DFT results

rhombohedral ordered AlP₀.₅As₀.₅ [#160] by DFT (PBEsol) -> formation energy -0.50 eV/atom
LiGaF4 [P-43m] by rSCAN -> formation energy -2.91 eV/atom
Ni4CuAl5 [P-6m2] by MACE-MPA-0 (machine-learned potential) -> formation energy -0.39 eV/atom
TaNb5P6 [P-6] by MACE-MPA-0 (machine-learned potential) -> formation energy -0.42 eV/atom
trigonal Mg₄As₂O₉ [#165] by DFT (r2SCAN) (remark: doubtful: it includes the strain energy of another functional's geometry) -> formation energy -2.26 eV/atom
Lu2Co3Ga9 [Cmcm] by DFT (PBE) -> formation energy -0.46 eV/atom
tetragonal SnHgLiSb₂ [#115] by PET-OMat-S (machine-learned potential) -> formation energy -0.08 eV/atom
rhombohedral YNaSeTe [#160] by PET-MAD-S 1.6 (machine-learned potential) -> formation energy -1.80 eV/atom
SiNbCN [P4/mmm] by DFT (PBE) -> formation energy 0.05 eV/atom
monoclinic ordered CdS₀.₅Se₀.₂₅Te₀.₂₅ [#12] by DFT-LDA -> formation energy -0.50 eV/atom
rutile tungsten dioxide by DFT (PBEsol) -> formation energy -1.97 eV/atom; vs expt.: WO2 (P21/c): formation enthalpy = -589.9 kJ/mol (298 K)
orthorhombic PdCoPAs [#25] by SevenNet-l3i5 (machine-learned potential) (remark: doubtful: it relaxed to a cell whose proportions differ from the given one's by over 8%) -> formation energy -0.34 eV/atom